First-principles data

r2SCAN+rVV10 predicts that a single Ti adatom on monolayer WS2 under 3% of biaxial tension (remark: may depend on the cell and k-mesh) has a distance to the nearest S atom (at the easiest hop's saddle) of 2.36 Å, a height above the clean surface's outermost atom (at the easiest hop's saddle) of 1.55 Å, a Bader charge (at the easiest hop's saddle) of 1.03 e and a magnitude of its Hirshfeld spin moment (at the easiest hop's saddle) of 2.42 μB.
r2SCAN+rVV10 gives Cu/1T-PtS$_2$ monolayer (single adatom) (remark: may depend on the cell and k-mesh) a distance to the nearest S atom (at its lowest site) of 2.27 Å, a height above the clean surface's outermost atom (at its lowest site) of 1.19 Å, a Bader charge (at its lowest site) of 0.54 e and a magnitude of its Hirshfeld spin moment (at its lowest site) of 0.04 μB.
r2SCAN+rVV10 predicts that S/1T-SnS$_2$ monolayer (single adatom) has a distance to the nearest S atom (at the easiest hop's saddle) of 1.96 Å, a height above the clean surface's outermost atom (at the easiest hop's saddle) of 1.67 Å, a Bader charge (at the easiest hop's saddle) of -0.17 e and a magnitude of its Hirshfeld spin moment (at the easiest hop's saddle) of 0.00 μB.
r2SCAN+rVV10 predicts that B/1T-HfS$_2$ monolayer (single adatom) has a distance to the nearest S atom (at the easiest hop's saddle) of 1.81 Å, a height above the clean surface's outermost atom (at the easiest hop's saddle) of -0.29 Å, a Bader charge (at the easiest hop's saddle) of 0.53 e and a magnitude of its Hirshfeld spin moment (at the easiest hop's saddle) of 0.20 μB.